At the r2SCAN meta-GGA level, an In atom (bonded to 5 O; 3.92 Å from the defect) at an O vacancy (charge +2; the missing O was bonded to 2 Ga and 1 Zn; nearest metals Zn at 2.3 Å, Ga at 2.5 Å, Ga at 2.7 Å, In at 3.3 Å and Ga at 3.8 Å) in a-InGaZnO$_{4}$ at a low density of 5.24 g/cm³ (remark: such values missed their lab check, which had only other elements; a learned potential made the glass; includes a lasting rearrangement of the glass) shows a ¹¹⁵In C_Q of 272 MHz and a quadrupolar asymmetry parameter η$_{Q}$ of 0.37.